First-principles data

With DFT (r2SCAN), we obtain for Cl diffusion along the coincidence interface of Mo(110) with Ta-terminated WC-type TaN(0001) (commensurate 15:14 interface supercell, rotated 0.4°, TaN strained 1.4%/-0.7%) (remark: this method missed its lab check; an idealized interface) an E(substitutional Cl) − E(most stable Cl state there) of 0.00 eV and an excess energy of interstitial or interstitialcy Cl over the most favorable Cl state there of 0.76 eV.
With RPBE, we obtain for Cl diffusion along the Σ7 (321)[-111] symmetric tilt grain boundary in bcc Mo (remark: the same calculation in r2SCAN missed its lab check) an E(substitutional Cl) − E(most stable Cl state there) of 0.18 eV, an E(Cl_Mo + V_Mo pair) − E(most stable Cl state there) of 0.79 eV and an excess energy of interstitial or interstitialcy Cl over the most favorable Cl state there of 0.00 eV.
With DFT (PBEsol), we obtain for chlorine diffusion along the coincidence-site-lattice interface between iridium (111) and titanium-terminated TiN(111) (commensurate 16:13 interface supercell, rotated 13.9°, TiN strained 0.8%/0.8%) (remark: the same calculation in r2SCAN missed its lab check; an idealized interface) an E(substitutional Cl) − E(most stable Cl state there) of 0.47 eV, an E(Cl_Ir + V_Ir pair) − E(most stable Cl state there) of 0.00 eV and an excess energy of interstitial or interstitialcy Cl over the most favorable Cl state there of 1.99 eV.